interstitial C near the interfaces of SiO2 on 4H-SiC(0001) and (000-1), interface 2 between 4H-SiC (C face, (000-1)) and amorphous SiO2, 2.2 Å into the SiO2, bonded to 2 O + 1 Si at charge +2, to 1 O + 2 Si at charge -2 | HSE06 (remark: one site in one model; one charge is only metastable; this method missed its lab check) | optical transition level for charge -2 → -1 above EV of 4H-SiC: 3.24 eV | Franck-Condon relaxation energy in charge state -1 after the vertical transition from -2: 0.91 eV | mass-weighted distortion ΔQ (-1/-2): 2.2 amu^½ Å